hexagonal Ti₇Nb₃Ga₃Sb₃ (space group P-62m, no. 189), neutral titanium-site vacancy (V_Ti) (8-fold site), 32-atom supercell | HSE | near-Fermi-level density of states (DOS, window half-width ≈ 0.4 eV) 0.585 states/eV per atom
monoclinic CdGePAs (space group Cc, no. 9) | PBE0 | theoretical band gap 1.73 eV
tetragonal Ti₅AlSn₂ (space group I4/mcm, no. 140), (1 0 1)-oriented surface, 11.5 Å thin film | r2SCAN+D3(BJ)-ATM | near-Fermi-level density of states (DOS, window half-width ≈ 0.2 eV) 1.103 states/eV per atom
rhombohedral Fe₆ZrGe₄ (space group R-3m, no. 166), (0001)-oriented surface, 6.6 Å thin film | r2SCAN+rVV10 (remark: not the ground state) | largest local spin magnetic moment μ_spin 2.956 Bohr magnetons